First-principles data

According to GGA-PBEsol, Ga6Zn6Cr (C2/m, monoclinic) has a density of states within about 0.4 eV of the Fermi level of 0.412 states/eV per atom, a spin polarisation near the Fermi level of -7.93 % and a largest spin moment on one atom of 2.232 μB.

At the HSEsol level, Pd2Bi (Cmc21) (on the lattice of Pd2Sb) shows a density of states within about 0.4 eV of the Fermi level of 0.218 states/eV per atom.

According to r²SCAN, Mn2Rh5Cu (I4/mmm) (remark: not the ground state) has a density of states within about 0.4 eV of the Fermi level of 1.069 states/eV per atom, a spin polarisation near the Fermi level of -4.64 % and a largest spin moment on one atom of 3.538 μB.

At the r²SCAN level, Ti5Ru6W (Cmmm, orthorhombic) (on the lattice of WRu6Al5) shows a density of states within about 0.4 eV of the Fermi level of 0.552 states/eV per atom, a shear modulus (Hill average) of 140.8 GPa, a Young's modulus (Hill average) of 368.6 GPa, a Poisson's ratio (Hill average) of 0.309, a longitudinal speed of sound in a polycrystal of 6.958 km/s and a transverse speed of sound in a polycrystal of 3.657 km/s.

According to r²SCAN, VNb15 (Cmmm, orthorhombic) (+4.5% shear strain between [001] and [100]) has a density of states within about 0.4 eV of the Fermi level of 1.367 states/eV per atom and a shear stress of 0.798 GPa.

At the GFN1-xTB (tight binding) level, Zr3TaSe8 (C2/m) (remark: doubtful: it relaxed to a cell whose proportions differ from the given one's by over 8%) shows a density of states within about 0.4 eV of the Fermi level of 0.645 states/eV per atom and an energy relative to the R-3m order of -0.313 meV/atom.

At the GGA-PBEsol level, FeAcSrO4 (I4mm, tetragonal) (spins 120° spiral) shows a density of states within about 0.4 eV of the Fermi level of 0.411 states/eV per atom, a largest spin moment on one atom of 3.228 μB and an energy relative to the parallel start of 110.5 meV per Fe atom.

According to r²SCAN, MgMnCoPt (P-42m) (+2% biaxial strain in the (100) plane) has a density of states within about 0.4 eV of the Fermi level of 0.629 states/eV per atom, a spin polarisation near the Fermi level of -40.42 %, a largest spin moment on one atom of 3.773 μB, an energy relative to the unstrained cell of 4.786 meV/atom and a mean in-plane stress, positive in tension of 2.794 GPa.

At the GGA-PBEsol level, W2IrRh3Al2 (Cmcm) shows a density of states within about 0.4 eV of the Fermi level of 0.351 states/eV per atom, a shear modulus (Hill average) of 159.3 GPa, a Young's modulus (Hill average) of 400.0 GPa, a highest zone-centre vibration of the computed cell of 412.1 cm⁻¹, an energy relative to the I4mm order of -0.757 meV/atom and a Poisson's ratio (Hill average) of 0.256.

At the HSE level, Hf7TaN4 (P3m1, trigonal) (on the lattice of TaNb7N4) shows a density of states within about 0.4 eV of the Fermi level of 0.439 states/eV per atom.

At the LAK level, VFe5S8 (Pm) shows a density of states within about 0.4 eV of the Fermi level of 0.602 states/eV per atom.

At the GGA-PBEsol level, Mo2Ti3Hf2N7 (R3m) shows a density of states within about 0.4 eV of the Fermi level of 0.462 states/eV per atom.